compound & symmetry & case & method & result \\
\hline
C15 CaAl2 & - & Pb-on-Al substitution, 1 in every 32 substituted & DFT (PBEsol) & substitution energy E_sub 0.28 eV \\
Fe3Co2Ni & Cmmm & (010) surface, 11.7 Å film & PET-OMat-S (machine-learned potential) & surface energy σ 2.36 J/m2 \\